First-principles data

When the reaction [Sn(C$_2$H$_4$NO$_2$)(OH)$_3$(H$_2$O)] + C$_2$H$_5$NO$_2$ ⇌ [Sn(C$_2$H$_4$NO$_2$)$_2$(OH)$_2$] + 2 H$_2$O in aqueous solution (ligand, in any protonation state: glycinate) is calculated with ωB97M-V/C-PCM//B3LYP-D4 with no outer waters (remark: not checked against measurements, and ωB97M-V/SMD's mean absolute error on binding constants is 9.3 log units), the log10 of the equilibrium constant at 25 °C is 9.3. We ran r2SCAN-D4/SMD//B3LYP-D4 with 12 explicit outer waters on the aqueous equilibrium [Hf(H3SiO4)(OH)5]²⁻ + H4SiO4 ⇌ [Hf(H3SiO4)2(OH)4]²⁻ + H2O (ligand, in any protonation state: silicate) (remark: not checked against measurements, and ωB97M-V/SMD's mean absolute error on binding constants is 2.5 log units) and found that its log10 of the equilibrium constant at 25 °C is 4.0. When the equilibrium [TeO(C$_2$O$_4$)(OH)$_3$]⁻ + C$_2$H$_2$O$_4$ ⇌ [TeO(C$_2$HO$_4$)$_2$(OH)$_3$]⁻ in aqueous solution (ligand, in any protonation state: oxalate) is calculated with r2SCAN-D4/SMD//B3LYP-D4 with 12 explicit outer waters (remark: not checked against measurements, and ωB97M-V/SMD's mean absolute error on binding constants is 2.5 log units), the log10 of the equilibrium constant at 25 °C is -7.3. When the aqueous equilibrium [Hf(OH)4(H2O)2] + C9H7NO ⇌ [Hf(C9H6NO)(OH)3(H2O)] + 2 H2O (ligand, in any protonation state: 8-hydroxyquinolinate) is calculated with ωB97M-V/SMD//B3LYP-D4 with 12 explicit outer waters (remark: not checked against measurements, and ωB97M-V/SMD's mean absolute error on binding constants is 2.5 log units), the log10 of the equilibrium constant at 25 °C is 8.7 and the standard Gibbs energy of reaction at 25 °C is -49.5 kJ/mol.